r²SCAN (on a learned potential's structures, which DFT didn't relax again where its forces were small, with any size correction from that potential's own relaxations) gives Na2BaAgH5 in I4/mcm (ion: H, by: vacancy, directions: 1) an E$_m$(V_H) of 0.25 eV.